DFT results

| Crystal | Method | Remark | Log10 of the forward rate constant in s⁻¹ (200 °C) | Log10 of the forward rate constant in s⁻¹ (300 °C) | Log10 of the forward rate constant in s⁻¹ (400 °C) | Log10 of the backward rate constant in s⁻¹ (300 °C, per site at unit coverages) | Log10 of the reaction probability per collision from the gas (300 °C) |
|---|---|---|---|---|---|---|---|
| the reaction C2H6* → 2 CH3* on W(110) | harmonic transition-state theory on r2SCAN+rVV10//rev-vdW-DF2 | the same calculation in rev-vdW-DF2 missed its lab check on barriers; only an estimate, as no saddle converged | 0.8 | 3.0 | 4.5 | -7.8 | -8.5 |